Computed values

| Formula | Space group | expt. | Method | Remark | Result |
|---|---|---|---|---|---|
| Al2ScYO6 | Pmn2_1, no. 31 | - | GGA-PBEsol | - | mean electronic dielectric constant ε∞ 4.300; direction-averaged n(0) 2.074 |
| Zn2Mg2S3Se | Amm2, no. 38 | - | GGA-PBEsol | - | mean electronic dielectric constant ε∞ 5.253; direction-averaged n(0) 2.292 |
| BaCa3Sb2O | I4mm | - | HLE16 | - | mean electronic dielectric constant ε∞ 7.490; direction-averaged n(0) 2.737 |
| Ge2SnSiO8 | Imm2, no. 44 | - | GGA-PBEsol | - | mean electronic dielectric constant ε∞ 4.247; direction-averaged n(0) 2.061 |
| AlGa2ScN4 | Pm, no. 6 | - | GGA-PBEsol | - | mean electronic dielectric constant ε∞ 5.867; direction-averaged n(0) 2.422 |
| TaGaO4 | I4_1md, no. 109 | - | HLE16 | - | mean electronic dielectric constant ε∞ 4.763; direction-averaged n(0) 2.183; Δn (ne − no) 0.043 |
| Ge3Si3N8 | Cc, no. 9 | - | GGA-PBEsol | - | mean electronic dielectric constant ε∞ 4.723; direction-averaged n(0) 2.173 |
| ZnMgLi2N2 | R3m, no. 160 | - | DFT-LDA | - | mean electronic dielectric constant ε∞ 5.755; direction-averaged n(0) 2.399 |
| TaCuLi2Te4 | P-42m, no. 111 | - | GGA-PBEsol | - | mean electronic dielectric constant ε∞ 5.825; direction-averaged n(0) 2.414 |
| rock salt KI | - | electronic permittivity 2.62, refractive index 1.677 (cubic, at 589 nm, 298 K) | GGA-PBEsol | - | mean electronic dielectric constant ε∞ 2.949; direction-averaged n(0) 1.717; Δn (ne − no) 0.000 |
| CuLiRbAs | P2_1/m, no. 11 | - | GGA-PBEsol | doubtful | mean electronic dielectric constant ε∞ 11.19; direction-averaged n(0) 3.345 |
| NiFr2Cl6 | Fm-3m, no. 225 | - | GGA-PBEsol | doubtful | mean electronic dielectric constant ε∞ 3.655; direction-averaged n(0) 1.912 |
| SnSi5N8 | F-43m, no. 216 | - | GGA-PBEsol | - | mean electronic dielectric constant ε∞ 5.774; direction-averaged n(0) 2.403; Δn (ne − no) 0.000 |
| Na6TeSeH2 | Fm-3m | - | GGA-PBEsol | - | mean electronic dielectric constant ε∞ 4.568; direction-averaged n(0) 2.137; Δn (ne − no) 0.000 |
| Ag4Cl2IBr | I-4 | - | GGA-PBEsol | doubtful | mean electronic dielectric constant ε∞ 4.781; direction-averaged n(0) 2.187 |
| Ca2NaKBr6 | R3, no. 146 | - | GGA-PBEsol | - | mean electronic dielectric constant ε∞ 3.021; direction-averaged n(0) 1.738; Δn (ne − no) 0.003 |